Calculated properties

With r²SCAN on r²SCAN+rVV10 geometries, we obtain for a free-standing (101) film of 8 cation layers cut from polar orthorhombic (Pca21) ZrO2 (polar axis c, at -1.5% biaxial strain, bare, faces named by its polarization as cut) (remark: not checked against measurements) a bulk energy difference ΔE (equally strained parent crystal minus unstrained monoclinic P21/c) of 73.8 meV per cation.

With PBEsol on r²SCAN+rVV10 geometries, we obtain for the 5-cation-layer free-standing (111) slab of cubic P-43m HfO2 (at +1.5% biaxial strain, bare, held to its symmetry) (remark: not checked against measurements) a bulk energy difference ΔE (equally strained parent crystal minus unstrained monoclinic P21/c) of 167.8 meV per cation.

With r²SCAN+rVV10, we obtain for a free-standing (111) film of 5 cation layers cut from polar orthorhombic (Pca21) Hf0.5Zr0.5O2 (polar axis c, Hf and Zr in alternate planes, at +3% biaxial strain, with 1 × (OH⁻ added on the positive face and H⁺ added on the negative face) per 48 Å² cell) (remark: not checked against measurements) a bulk energy difference ΔE (equally strained parent crystal minus unstrained monoclinic P21/c) of 100.4 meV per cation.